Simulation summary

Q: What does HISS give for Ta2Al3 (C2/m)?
A: The calculated band gap is 0.00 eV.